Compound  Case  Functional  C–O bond length at the defect [angstrom]
alpha-quartz SiO2  Zr–C complex (Zr_Si–C_O), C1-symmetric defect with net charge +2  HSE06 at r²SCAN's lattice  1.259